We ran MS1 on MoSi2-type Ti2Pd (#139) and found that its calculated band gap is 0.0 eV.
We ran HSE06+D3 on AgH4MoNSe4 (#82) (with the lattice vectors of AgH4MoNS4) and found that its calculated smallest direct gap is 1.781 eV.
We ran vdW-DF3-opt1 on Au3TaSeTe3 (R3m) and found that its hole mass (harmonic mean over directions) is 0.284 m_e.
We ran PET-OMat-S (machine-learned potential) on Nb3W (#223) (shear strain of +3.38% between the [001] and [110] directions) and found that its energy relative to the unstrained cell is 2.985 meV/atom and its shear stress is 1.553 GPa.